First-principles data

formula & case & functional & ¹⁴N quadrupole coupling constant e²qQ/h [MHz] & local spin population from Voronoi analysis [electrons] \\
\hline
aluminum nitride & substitutional Ti on the Al site neighboring substitutional O on the N site (TiAl–ON), charge 0, spin 1, about Cs symmetry, nucleus: N with 3 Al at 1.85 to 1.86 Å and 1 Ti at 2.14 Å, 2.14 Å from the atom with the most spin & r2SCAN on HSE06 geometries & -0.25 & 0.036 \\